Simulation summary

Calculations on the Au_Pt defect (next to 4 Pd and 8 Pt) in MoPt₆Pd [P4/mmm] (1 of 24 replaced) with vdW-DF3-opt1 yield a substitutional energy of 0.33 eV.
With GGA-PBEsol, we obtain for the Ba_Ca defect in CaTaAs₂ [R3̄m] (1 of 7 replaced) a DOS near EF (about ±0.4 eV) of 0.420 states/eV per atom.
With AM05, we obtain for the Cᵢ× defect in SrZnSi [P6₃/mmc] (24-atom simulation cell) (remark: doubtful: the average over energy may be far from the value at the Fermi level itself, and can even change the other way) a DOS near EF (about ±0.4 eV) of 0.292 states/eV per atom.
Calculations on SrLiBiTe₃ [P2₁/m] with MACE-MPA-0 (machine-learned potential) yield an elastic Debye temperature θD of 168.1 K.
Calculations on Pb₃Cd₃S₄Se₂ [Cm] with r2SCAN meta-GGA yield a cell length a of 15.27 Å, a b-axis lattice constant of 4.468 Å and a cell length c of 10.58 Å.
With r2SCAN meta-GGA, we obtain for the C_N defect in Hf₂ZrAgN [P2/m] (1 of 6 replaced) a cell length a of 4.414 Å, a b-axis lattice constant of 4.416 Å, a cell length c of 4.475 Å, an average distance from the impurity site to the 6 nearest atoms of 2.222 Å and a relative change in volume per atom of 0.710 %.
Calculations on ordered Mg₀.₂₅Cd₀.₇₅Se [P4̄3m] with GGA-PBEsol yield a formation energy of -0.72 eV/atom.
Calculations on TaCo₃(0001) surface [P6₃/mmc] (10.3-Å-thick slab) with r2SCAN meta-GGA yield a surface energy σ of 2.28 J/m^2.
Calculations on Hf₂S [P3̄m1] with GGA-PBEsol yield a DOS near EF (about ±0.4 eV) of 0.337 states/eV per atom.
Calculations on L12 NbRh₃(111) surface (4.4-Å-thick slab) with GGA-PBEsol yield an electron work function of 4.92 eV.
Calculations on Hf substituting for Ta (next to 12 Co, 1 Ta and 3 W) in Ta3WCo8 [P3m1] (1 in 9) with HSE06 hybrid DFT yield a DOS near EF (about ±0.4 eV) of 0.678 states/eV per atom.
Calculations on Sc₂AgGa₂(010) surface [C2/m] (6.3-Å-thick slab) with HSE06 hybrid DFT yield an electron work function of 4.02 eV.